Simulation summary

Hf3ScC2S2 (P3m1) by MACE-MPA-0 (machine-learned potential) => polycrystalline shear modulus in the Voigt-Reuss-Hill approximation 109.8 GPa, aggregate Young's modulus Y (VRH) 268.9 GPa, elastic stiffness coefficient c11 334.2 GPa, elastic stiffness coefficient c12 100.5 GPa, elastic stiffness coefficient c13 80.76 GPa, elastic stiffness coefficient c33 278.4 GPa
PtPd2Al (I4/mcm) by PET-OMAD-S (machine-learned potential) => polycrystalline shear modulus in the Voigt-Reuss-Hill approximation 50.59 GPa, aggregate Young's modulus Y (VRH) 139.5 GPa, elastic stiffness coefficient c11 305.5 GPa, elastic stiffness coefficient c12 104.0 GPa, elastic stiffness coefficient c13 165.7 GPa, elastic stiffness coefficient c33 235.9 GPa
Ga3AlHf8N4 (R-3m) by PET-OMat-S (machine-learned potential) => polycrystalline shear modulus in the Voigt-Reuss-Hill approximation 76.51 GPa, aggregate Young's modulus Y (VRH) 195.9 GPa, elastic stiffness coefficient c11 267.3 GPa, elastic stiffness coefficient c12 80.73 GPa, elastic stiffness coefficient c13 95.36 GPa, elastic stiffness coefficient c33 258.0 GPa
Sr2NaO6I (Fm-3m) by GGA-PBEsol => polycrystalline shear modulus in the Voigt-Reuss-Hill approximation 51.46 GPa, aggregate Young's modulus Y (VRH) 129.9 GPa, elastic stiffness coefficient c11 190.2 GPa, elastic stiffness coefficient c12 41.73 GPa, elastic stiffness coefficient c44 40.11 GPa, νH 0.263